Task: estimate the DFT-HSE06 result for Cl on O's site next to Mg on Zr's site in monoclinic ZrO2 (P21/c) (charge -2, spin 1/2, on the O site with 3 Zr at a mean 2.09 Å, about C1 symmetry, nucleus: Zr with 6 O at 2.12 to 2.29 Å and 1 Cl at 2.48 Å, with the most spin) (remark: not checked against measurements).
Answer: ⁹¹Zr quadrupole coupling constant CQ -17.4 MHz and quadrupolar asymmetry parameter ηQ 0.39